Calculated properties

VCoRhIr (space group Pmmm) / r²SCAN / unsigned on-site spin magnetic moment (Co, w/ SOC): 1.56 μB
BiSc2RuO8 (space group Cmmm) / r²SCAN / unsigned on-site spin magnetic moment (Ru, w/ SOC): 0.56 μB
AuSnF6 (space group P-1) / r²SCAN+rVV10 / unsigned on-site spin magnetic moment (Au, w/ SOC): 0.58 μB
C6H18HgMnN4Sb2Se5 (space group P-1) / r²SCAN+rVV10 / unsigned on-site spin magnetic moment (Mn, w/ SOC): 4.10 μB
Ba2GdSbO6 (space group R-3) / r²SCAN / unsigned on-site spin magnetic moment (Gd, w/ SOC): 6.81 μB / total spin moment (SOC included): 6.97 μB per formula unit
CsReH2Cl8 (space group P-1) / r²SCAN+rVV10 / unsigned on-site spin magnetic moment (Re, w/ SOC): 1.14 μB
Cu2WO5 (space group C2/m) / r²SCAN / unsigned on-site spin magnetic moment (Cu, w/ SOC): 0.63 μB
Th2Mn2Ge2C (space group C2/m) / r²SCAN / unsigned on-site spin magnetic moment (Mn, w/ SOC): 2.85 μB
K3PuNb2O9 (space group P-3m1) / r²SCAN+U / unsigned on-site spin magnetic moment (Pu, w/ SOC): 2.53 μB
Fe2ScOsO8 (space group Cmmm) / r²SCAN+U / unsigned on-site spin magnetic moment (Fe, w/ SOC): 3.86 μB / unsigned on-site spin magnetic moment (Os, w/ SOC): 0.36 μB
Co2Rh3Pt4 (space group C2/m) / r²SCAN / unsigned on-site spin magnetic moment (Co, w/ SOC): 2.28 μB / unsigned on-site spin magnetic moment (Rh, w/ SOC): 0.89 μB / unsigned on-site spin magnetic moment (Pt, w/ SOC): 0.34 μB / total spin moment (SOC included): 8.22 μB per formula unit
Ba2ScIrO6 (space group Fm-3m) / r²SCAN / unsigned on-site spin magnetic moment (Ir, w/ SOC): 0.71 μB / total spin moment (SOC included): 1.72 μB per formula unit
BaEu2PtO5 (space group P-4b2) / r²SCAN / unsigned on-site spin magnetic moment (Eu, w/ SOC): 6.05 μB / total spin moment (SOC included): 12.00 μB per formula unit
K4CaPu3O8 (space group R-3m) / r²SCAN / unsigned on-site spin magnetic moment (Pu, w/ SOC): 3.96 μB / total spin moment (SOC included): 13.55 μB per formula unit
Tl3La3US8 (space group R-3m) / r²SCAN+rVV10 / unsigned on-site spin magnetic moment (U, w/ SOC): 1.76 μB
Y6AlTe2 (space group P-62m) / r²SCAN+rVV10 / unsigned on-site spin magnetic moment (Y, w/ SOC): 0.22 μB / total spin moment (SOC included): 3.07 μB per formula unit
Sn2VCl6 (space group P21/c) / r²SCAN+U+rVV10 / unsigned on-site spin magnetic moment (V, w/ SOC): 2.46 μB
Hf2Fe3Ga4 (space group Fmmm) / r²SCAN / unsigned on-site spin magnetic moment (Hf, w/ SOC): 0.34 μB / total spin moment (SOC included): 5.16 μB per formula unit
K4CaNp3O12 (space group Im-3m) / r²SCAN+U / unsigned on-site spin magnetic moment (Np, w/ SOC): 0.91 μB
Cs2PuBr2Cl4 (space group I4/mmm) / r²SCAN+rVV10 / unsigned on-site spin magnetic moment (Pu, w/ SOC): 3.87 μB
Cs2VI5 (space group Fmm2) / r²SCAN+U+rVV10 / unsigned on-site spin magnetic moment (V, w/ SOC): 1.99 μB
Pb2MnNpS5 (space group Cmc21) / r²SCAN / unsigned on-site spin magnetic moment (Mn, w/ SOC): 4.05 μB / unsigned on-site spin magnetic moment (Np, w/ SOC): 2.78 μB
Co2TaGa (space group Fm-3m) / r²SCAN / unsigned on-site spin magnetic moment (Co, w/ SOC): 1.16 μB / total spin moment (SOC included): 2.00 μB per formula unit
Ti5VSb2 (space group P-4m2) / r²SCAN / unsigned on-site spin magnetic moment (V, w/ SOC): 1.70 μB / total spin moment (SOC included): 0.01 μB per formula unit
Cs3CeBi2S6 (space group C2/m) / r²SCAN+rVV10 / unsigned on-site spin magnetic moment (Ce, w/ SOC): 0.99 μB / total spin moment (SOC included): 0.99 μB per formula unit
Sr2PuHfO6 (space group C2/m) / r²SCAN+U / unsigned on-site spin magnetic moment (Pu, w/ SOC): 3.38 μB / total spin moment (SOC included): 3.84 μB per formula unit
CeNp3O8 (space group Cmmm) / r²SCAN / unsigned on-site spin magnetic moment (Ce, w/ SOC): 0.19 μB / unsigned on-site spin magnetic moment (Np, w/ SOC): 2.51 μB / total spin moment (SOC included): 8.59 μB per formula unit
Mn2SnF8 (space group C2/m) / r²SCAN+U / unsigned on-site spin magnetic moment (Mn, w/ SOC): 4.25 μB
Rb2PaI4Br2 (space group C2/m) / r²SCAN+rVV10 / unsigned on-site spin magnetic moment (Pa, w/ SOC): 0.90 μB
AgCu2PuCl8 (space group P-1) / r²SCAN+U+rVV10 / unsigned on-site spin magnetic moment (Cu, w/ SOC): 0.28 μB / unsigned on-site spin magnetic moment (Pu, w/ SOC): 3.70 μB / total spin moment (SOC included): 0.99 μB per formula unit
La2FeIr2 (space group Immm) / r²SCAN / unsigned on-site spin magnetic moment (Fe, w/ SOC): 3.06 μB
CaAgPuCl6 (space group P-31c) / r²SCAN+rVV10 / unsigned on-site spin magnetic moment (Pu, w/ SOC): 4.54 μB / total spin moment (SOC included): 4.86 μB per formula unit